First-principles data

r²SCAN gives La₂Pd₄Sn₃ (Cmce, No. 64) an average Bader charge of La of 1.50 e, an average Bader charge of Pd of -0.82 e and an average Bader charge of Sn of 0.09 e.

r²SCAN predicts that GaMn₅Pd₆ (Immm, No. 71) has an average volume of manganese atoms by Bader partitioning of 11.4 Å³, an average volume of palladium atoms by Bader partitioning of 17.8 Å³ and an average volume of gallium atoms by Bader partitioning of 12.7 Å³.